DFT results

Be4Se3O (P-43m) (-1% uniaxial deformation along [110]) was studied in LDA, where its calculated lowest direct bandgap equals 1.514 eV. HgZn5S4Te2 (R3) was studied in HSE06, where its lattice parameter along the a axis equals 7.024 angstrom, its unit-cell parameter c equals 20.00 angstrom, its mass per unit volume equals 5.310 g/cc and its average nearest-neighbour interatomic distance equals 2.417 angstrom. Within r2SCAN+SOC, V3Cu4 (P6/mmm) is found to have an E_form of 0.24 eV atom⁻¹. Within PET-OMat-S (machine-learned potential), Ga3AsSb2 (P6_3mc) is found to have a mean atomic volume of 28.0 Å3/atom. Within GLLB-SC, InAl2Sb3 (Imm2) (remark: doubtful) is found to have an effective mass of electrons of 0.21 m_0. Within r²SCAN, ZrTiNi2Ge4 (P4mm) (remark: without LO-TO splitting) is found to have a highest phonon wavenumber at q = 0 (without LO–TO splitting) of 272 cm⁻¹. Within HSE03, La4Au2Zn3Ag3 (Fmm2) is found to have an average DOS within approximately ±0.4 eV of the Fermi level of 0.642 states/eV per atom. Au2BrI (P-421m) (+1% uniaxial strain along [110]) was studied in HSE06+D3(BJ) (remark: doubtful: it relaxed to a cell whose proportions differ from the given one's by over 8%), where its mean atomic volume equals 29.0 Å3/atom.